Ag1 La3 S7 Sn1 (space group P63, No. 173)
functional: r²SCAN
effective mass of electrons: 1.40 m₀